{"formula": "MnCoGe", "sg": "P-62m, No. 189", "measured": "MnCoGe (TiNiSi type, Pnma): saturation moment per atom 1.29 μB", "xc": "DFT-PBEsol", "magnetization M [μB/atom]": 1.27}
{"formula": "TiAu2", "sg": "I4/mmm", "case": "(101) surface, 15.8 Å film", "xc": "DFT-PBEsol", "magnetization M [μB/atom]": 0.12}